Computed values

* parallel bilayer of BN midway between Ab Bc and Ab Ca stacking, under 4 GPa of vertical compressive stress, atomic planes lettered upward, capitals mark anions: DFT (LDA) (remark: not checked against measurements) energy (enthalpy) relative to Ab Bc stacking 10.18 meV per unit cell, interlayer gap Δz between the interfacial atomic planes 3.006 Å